* orthorhombic HfNi [Cmcm, No. 63], keeping the HfPd lattice: r2SCAN-L N(E) within ~0.2 eV of E$_F$ 0.711 states/eV per atom, average band velocity magnitude at E$_F$ 2.984 10⁵ m/s
* tetragonal NiZn$_8$ [I4/mmm, No. 139]: DFT-r2SCAN N(E) within ~0.2 eV of E$_F$ 0.247 states/eV per atom
* tetragonal CaMgAu$_2$ [P4/mmm, No. 123]: DFT-PBEsol N(E) within ~0.2 eV of E$_F$ 0.401 states/eV per atom, average band velocity magnitude at E$_F$ 8.267 10⁵ m/s, Hill-averaged shear modulus G$_H$ 27.74 GPa, Young's modulus (Voigt–Reuss–Hill average) 73.61 GPa, elastic constant C$_{11}$ 87.62 GPa, elastic constant C$_{12}$ 61.29 GPa
* cubic Ba$_2$SrNa [F$\bar{4}$3m, No. 216]: AM05+SOC N(E) within ~0.2 eV of E$_F$ 1.507 states/eV per atom
* Ti3VCN3 [Pmm2]: AM05 N(E) within ~0.2 eV of E$_F$ 0.442 states/eV per atom
* monoclinic AuIn$_2$ [C2/c, No. 15]: OFR2 N(E) within ~0.2 eV of E$_F$ 0.365 states/eV per atom
* SnPbSi [P3m1]: MS2 N(E) within ~0.2 eV of E$_F$ 0.136 states/eV per atom
* hexagonal Y$_4$C$_2$SbP [P$\bar{6}$m2, No. 187], keeping the Sc$_4$C$_2$SbP lattice: r2SCAN-L N(E) within ~0.2 eV of E$_F$ 0.318 states/eV per atom
* rhombohedral Sr$_2$IrZn [R3m, No. 160]: DFT-PBEsol N(E) within ~0.2 eV of E$_F$ 0.717 states/eV per atom, Hill-averaged shear modulus G$_H$ 10.71 GPa, Young's modulus (Voigt–Reuss–Hill average) 28.28 GPa, elastic constant C$_{11}$ 77.88 GPa, elastic constant C$_{12}$ 38.83 GPa, elastic constant C$_{13}$ 8.77 GPa
* SiWCN [P3m1]: DFT (LDA) N(E) within ~0.2 eV of E$_F$ 0.668 states/eV per atom, average band velocity magnitude at E$_F$ 2.679 10⁵ m/s
* hexagonal Au$_2$Ga [P6$_3$/mmc, No. 194]: MS-B86bl N(E) within ~0.2 eV of E$_F$ 0.327 states/eV per atom
* cubic Li$_3$Al [Fm$\bar{3}$m, No. 225]: MVS N(E) within ~0.2 eV of E$_F$ 0.373 states/eV per atom, average band velocity magnitude at E$_F$ 8.922 10⁵ m/s